DFT results

Sr₂SiGeH₁₂ [R3̄m], +2.4% biaxial strain in (0001), no Poisson relaxation / HSE06 hybrid DFT / calculated Eg^dir 3.133 eV / elastic strain energy 2.656 meV per atom / average in-plane stress (σxx + σyy)/2 (tensile > 0) 1.851 GPa